Simulation summary

## tetragonal LaNi4Zn2 in I4/mmm, tetragonal, neutral Ni on the Zn site (Ni_Zn), 28-atom simulation cell
BEEF-vdW results
density of states within about 0.4 eV of the Fermi energy: 0.904 states/eV per atom

## HfSnS2 in R-3m, (10-10) surface, 10.0 Å film
PET-MAD-S 1.6 (machine-learned potential) results
surface energy per unit area: 1.01 J m-2

## tetragonal Ta4NbW5 in P4/mmm, tetragonal, (101) slab, thickness t = 9.4 Å
r²SCAN results
surface energy per unit area: 3.61 J m-2

## orthorhombic UTcC2 in Pnma, orthorhombic
rVV10+SOC results
density of states within about 0.4 eV of the Fermi energy: 1.168 states/eV per atom